Compound, Case, Functional, Remark, Harmonic wavenumber (intensity-weighted mean) [cm-1]
α-cristobalite SiO2(101) with a single-silanol density of 4.9 nm⁻², "band of the skeletal bend at CH bonded to two C and Ru (mixed with the antisymmetric Ru-C stretch of CH bonded to two C and Ru; the lower in wavenumber of 2 such; 2 modes per cell) at the reacting site after the step O-H* + RuCp2 → O-Ru(C5H5)* + CpH, 1.6 nm² cell", rev-vdW-DF2, such values missed their lab check in r2SCAN+rVV10; the product may have lower forms, 561
Si(001)-(2×1) surface terminated with hydrogen except at the reaction site, "band of the rock of SnH3 bonded to Ge (2 modes per cell) at the reacting site after the step SnH4(g) → SnH3* + H* (at the two atoms of one dimer (bare Ge and bare Ge)), 2.4 nm² cell", PBEsol, the product may have lower forms, 361